Calculated properties

1. hexagonal NbB2: r2SCAN meta-GGA mean density of states in a window of roughly ±0.4 eV centred on E_F 0.315 states/eV per atom
2. Fe2Pt5Ni7 in P4/mmm, substitutional zinc impurity at the nickel site (site 3 of 4), with 14.3% zinc: PBEsol+SOC mean density of states in a window of roughly ±0.4 eV centred on E_F 1.216 states/eV per atom, total magnetic moment per cell 10.3 μB, largest local spin magnetic moment μ_spin 2.813 μB, largest single-atom μ_orb (magnitude) 0.072 μB
3. Hf3Rh2Al3 in P-62m: rMS-RPBEl mean density of states in a window of roughly ±0.4 eV centred on E_F 0.495 states/eV per atom
4. Ba2Ti2O5 in P4/mmm, neutral helium at an interstitial site, 36-atom host supercell: DFT (PBEsol) mean density of states in a window of roughly ±0.4 eV centred on E_F 0.371 states/eV per atom
5. Ga2Al2N3As in P1: SCAN+rVV10 mean density of states in a window of roughly ±0.4 eV centred on E_F 0.043 states/eV per atom
6. CaRh2Ge2 in I4/mmm: r2SCAN meta-GGA mean density of states in a window of roughly ±0.4 eV centred on E_F 0.330 states/eV per atom
7. Sc6Ru5Ge in Immm, neutral scandium vacancy (next to 2 Ge, 6 Ru and 6 Sc), 24-atom host supercell: DFT (PBEsol) mean density of states in a window of roughly ±0.4 eV centred on E_F 0.584 states/eV per atom
8. Hf12ZrAl3 in P4/mmm: MGGAC mean density of states in a window of roughly ±0.4 eV centred on E_F 0.926 states/eV per atom
9. Y6Pd3In22Sn2 in P2, dopant pair: middle: r2SCAN+SOC mean density of states in a window of roughly ±0.4 eV centred on E_F 0.371 states/eV per atom
10. ordered Y2Co2In0.5Ga0.5 in P4/m: r2SCAN meta-GGA (remark: doubtful: it relaxed to a cell whose proportions differ from the given one's by over 8%) mean density of states in a window of roughly ±0.4 eV centred on E_F 0.771 states/eV per atom, degree of spin polarisation around E_F -32.21 %, shear modulus (VRH average) 34.48 GPa, VRH Young's modulus 89.29 GPa, highest Γ-point phonon frequency of the simulation cell 243.2 1/cm, largest local spin magnetic moment μ_spin 1.511 μB
11. TiAu2Cu in P4/mmm, Pd substituting for Au, 1 in 16: r2SCAN meta-GGA mean density of states in a window of roughly ±0.4 eV centred on E_F 0.511 states/eV per atom, degree of spin polarisation around E_F 25.33 %, total magnetic moment per cell 6.743 μB, largest local spin magnetic moment μ_spin 0.751 μB
12. La2RhNi3Si4 in P-4m2: LDA+U mean density of states in a window of roughly ±0.4 eV centred on E_F 0.587 states/eV per atom